DFT results

formula	system	theory	remark	result
amorphous SiO2 with 4.1 OH per nm²	reaction O-H* + Mo(cht)(CO)3 → O-Mo(CO)3(cht·H)* (Mo(cht)(CO)3 = tricarbonyl(cycloheptatriene)molybdenum) at a full inhibitor layer of (dimethylamino)trimethylsilane (bound by SiMe3(NMe2) + H* → SiC3H9* + C2H7N; 2.8 per nm²), less one molecule per cell,, 1.45 nm² cell	rev-vdW-DF2//r2SCAN+rVV10	not checked against measurements; from a constrained structure, not a true saddle; one patch of a glass that a learned potential made; the slab has a lower form	transition-state energy relative to the separated reactants 0.77 eV; barrier height measured from the adsorbed state 1.46 eV; ΔE‡ shift of the TS level by the inhibitor (inhibited − uninhibited, best site on each) 0.72 eV
BPSG (Si28B6P4O75 model, Si:B:P = 14:3:2)	reaction Si-O + H2O → Si-OH + H-O of one molecule with one Si-O bond, for one 1.62 Å Si–O bond chosen for its low-energy transition state, attacked Si coordinated by 4 O, leaving O by 2 Si, Si–O–Si angle 144°	PBE0-D3(BJ) on r2SCAN+rVV10 geometries	barely checked against measurements; the glass is a bond-switching model; probably about 0.2 eV too low, to judge by coupled cluster on molecules	E(TS) − E(free molecule) − E(empty glass) 0.51 eV; energy barrier relative to the most stable pre-reaction complex at the bond 0.95 eV
OH-terminated amorphous HfO2 (6.7 OH nm⁻²)	reaction O-H* + AlMe2(OiPr) → O-AlMe2* + iPrOH (AlMe2(OiPr) = isopropoxodimethylaluminium), surface cell area 1.19 nm²	ωB97M-V//r2SCAN+rVV10	r2SCAN+rVV10 missed its lab check on barriers; one patch of a glass that a learned potential made	transition-state energy relative to the separated reactants -2.17 eV
amorphous Al2O3	reaction Al-O + H2 → Al-H + H-O of one molecule with one Al-O bond, at one 1.83 Å bond picked as typical, with the attacked Al bonded to 5 O, and the leaving O to 3 Al at angles of 98° and 107° to the bond	r2SCAN+rVV10	barely checked against measurements; a learned potential made the glass; probably about 0.2 eV too low, to judge by coupled cluster on molecules; the search is unsure in glasses with a metal	E(TS) − E(free molecule) − E(empty glass) 2.59 eV
pristine W(110)	reaction [C2H6N]* + Hf(NEtMe)4 → NEtMe* + [C2H6N]Hf(NEtMe)3 (Hf(NEtMe)4 = tetrakis(ethylmethylamido)hafnium) at a full inhibitor layer of bis(dimethylamino)dimethylsilane (bound by SiMe2(NMe2)2 → SiC4H12N* + C2H6N*; 1.3 per nm²), surface cell area 1.48 nm²	optB88-vdW//r2SCAN+rVV10	not checked against measurements; from a constrained structure, not a true saddle	transition-state energy relative to the separated reactants 2.52 eV; barrier height measured from the adsorbed state 3.59 eV
pristine (100) surface of TiN	reaction [C4H9S]* + Ru(chd)(CO)3 → [C4H9S]Ru(chd)(CO)2* + CO (Ru(chd)(CO)3 = tricarbonyl(1,3-cyclohexadiene)ruthenium) at a full inhibitor layer of butanethiol (bound by BuSH → C4H9S* + ½ H2; 5.6 per nm²), less one molecule per cell,, surface cell area 1.78 nm²	r2SCAN+rVV10	not checked against measurements; a higher saddle may lie on the way; an unconfirmed saddle; the reference layer relaxed to a lower form	transition-state energy relative to the separated reactants 2.28 eV; barrier height measured from the adsorbed state 2.77 eV
amorphous SiOCN (hydrogen content 11 at.%, cell composition Si40O40N18C10H14)	reaction Si-N + HF → Si-F + H-N of one molecule with one Si-N bond, 2 typical bonds, averaged	r2SCAN+rVV10	barely checked against measurements; the glass is a bond-switching model; probably about 0.2 eV too low, to judge by coupled cluster on molecules; the molecule may have easier ways to react; at some sites the attacked bond doesn't fully break	E(TS) − E(free molecule) − E(empty glass) 1.09 eV; energy barrier relative to the most stable pre-reaction complex at the bond 1.50 eV
bare Ru(0001)	reaction [C2H5O]* + Hf(OtBu)4 → OtBu* + [C2H5O]Hf(OtBu)3 (Hf(OtBu)4 = tetrakis(tert-butoxo)hafnium) at a full inhibitor layer of ethanol (bound by EtOH → C2H5O* + ½ H2; 5.7 per nm²), less one molecule per cell,, 1.57 nm² cell	rev-vdW-DF2//r2SCAN+rVV10	not checked against measurements; an unconfirmed saddle	transition-state energy relative to the separated reactants 1.52 eV; barrier height measured from the adsorbed state 2.27 eV
amorphous Si2N2O (1.7 NH2/nm², 3.4 OH/nm², 3.4 NH/nm²)	reaction Hf(NMe2)4 → HfC8H24N4(H)* (in which the surface's O-H bond parts, with what it took from the surface in brackets; Hf(NMe2)4 = tetrakis(dimethylamido)hafnium), surface cell area 1.18 nm²	r2SCAN+rVV10	this method missed its lab check on barriers; from a constrained structure, not a true saddle; its edge-sharing tetrahedra may be unusually reactive; one patch of a glass that a learned potential made; the slab has a lower form	transition-state energy relative to the separated reactants -1.62 eV
hydroxylated ZrO2(-111) in the monoclinic phase, with 4.5 bridging OH/nm²	reaction [C4H8O]H* + HfCl4 → [C4H8O]HfCl3* + HCl at a full inhibitor layer of butanal (bound by butanal + H* → C4H9O*; 3.0 per nm²), less one molecule per cell,, surface cell area 1.33 nm²	r2SCAN+rVV10	not checked against measurements; an unconfirmed saddle	transition-state energy relative to the separated reactants -0.53 eV; barrier height measured from the adsorbed state 2.41 eV
pristine Co(0001)	reaction Ru(EtCp)2 → Ru(EtCp)* + EtCp* (Ru(EtCp)2 = bis(ethylcyclopentadienyl)ruthenium) at a full inhibitor layer of butanethiol (bound by BuSH → C4H9S* + ½ H2; 6.1 per nm²), less one molecule per cell,, surface cell area 1.47 nm²	optB88-vdW//r2SCAN+rVV10	not checked against measurements; a structure isn't fully relaxed; a surface atom is drawn up, over an unknown barrier; an inhibitor lifts off the surface, over an unknown barrier; from a constrained structure, not a true saddle; includes a rearrangement of the surface; the inhibitors move aside, over an unknown barrier	transition-state energy relative to the separated reactants 4.22 eV; barrier height measured from the adsorbed state 4.97 eV; ΔE‡ shift of the TS level by the inhibitor (inhibited − uninhibited, best site on each) 4.67 eV
OH-terminated amorphous Ta2O5 (4.7 OH nm⁻²)	reaction [C6H6N]* + Ru(tmm)(CO)3 → [C6H6N]Ru(tmm)(CO)2* + CO (Ru(tmm)(CO)3 = tricarbonyl(trimethylenemethane)ruthenium) at a full inhibitor layer of aniline (bound by aniline + OH* → C6H6N* + H2O; 3.9 per nm²), surface cell area 1.27 nm²	optB88-vdW//r2SCAN+rVV10	not checked against measurements; one patch of a glass that a learned potential made; the slab has a lower form	transition-state energy relative to the separated reactants 1.70 eV; barrier height measured from the adsorbed state 2.44 eV; reaction energy with the products still adsorbed, referenced to the separated reactants 1.76 eV; ΔE_rxn (separated reactants → separated products) 1.77 eV
organosilicate glass (SiCOH) with CH3/Si = 1/3 (Si30C10O55H30 model)	reaction Si-O + H2 → Si-H + H-O of one molecule with one Si-O bond, one bond chosen as representative, 1.61 Å long, coordination 4 O at the attacked Si and 2 Si at the leaving O, angle at that O 132°	rev-vdW-DF2 on r2SCAN+rVV10 geometries	barely checked against measurements; the glass is a bond-switching model; probably about 0.2 eV too low, to judge by coupled cluster on molecules	E(TS) − E(free molecule) − E(empty glass) 2.54 eV; energy barrier relative to the most stable pre-reaction complex at the bond 2.63 eV
bare Cu(111)	reaction HfCp(NMe2)3 → Hf(C5H5)(NMe2)2* + NMe2* (HfCp(NMe2)3 = (cyclopentadienyl)tris(dimethylamido)hafnium) at a full inhibitor layer of acetic acid (bound by AcOH → C2H3O2* + ½ H2; 6.7 per nm²), less one molecule per cell,, 1.48 nm² cell	rev-vdW-DF2//r2SCAN+rVV10	not checked against measurements; a surface atom is drawn up, over an unknown barrier; from a constrained structure, not a true saddle; the inhibitors move aside, over an unknown barrier	transition-state energy relative to the separated reactants 0.78 eV; barrier height measured from the adsorbed state 1.28 eV; ΔE‡ shift of the TS level by the inhibitor (inhibited − uninhibited, best site on each) 0.98 eV
amorphous Si3N4 with 4.3 NH2 and 4.3 NH per 100 Å² of surface	reaction [C4H11O3Si]* + Mo(CO)6 → [C4H11O3Si]Mo(CO)5* + CO at a full inhibitor layer of butyltrihydroxysilane (bound by Si(nBu)(OH)3 + NH2* → SiC4H11O3* + NH3; 3.4 per nm²), less one molecule per cell,, surface cell area 1.16 nm²	ωB97M-V//r2SCAN+rVV10	not checked against measurements; an unconfirmed saddle; its edge-sharing tetrahedra may be unusually reactive; one patch of a glass that a learned potential made; the reference layer relaxed to a lower form; the slab has a lower form	transition-state energy relative to the separated reactants 0.52 eV; barrier height measured from the adsorbed state 1.41 eV
bare Mo(110)	reaction MoO2Cl2 → MoO2Cl2* (between the inhibitors) at a full inhibitor layer of ethanethiol (bound by EtSH → C2H5S* + ½ H2; 5.9 per nm²), 1.54 nm² cell	r2SCAN+rVV10	not checked against measurements; the inhibitors move aside, over an unknown barrier; the top may be a constrained point on the way into the layer	transition-state energy relative to the separated reactants -0.48 eV